DFT results

r²SCAN gives La2Ag5PtAl4 (Cmmm) a mean Pt–neighbor distance (8 nearest neighbors) of 2.701 angstrom. r²SCAN predicts that La2AgPt5Al4 (Cmmm) has a mean Pt–neighbor distance (8 nearest neighbors) of 2.698 angstrom.